Computed values

When ordered ZnAl₀.₅Ga₁.₅O₄ (R3̄m, #166) is calculated with HSE12s (remark: doubtful: it includes the strain energy of another functional's geometry), the ΔH_mix relative to ZnGa₂O₄ (Fd3̄m) and ZnAl₂O₄ (Fd3̄m) is 5.988 meV per atom.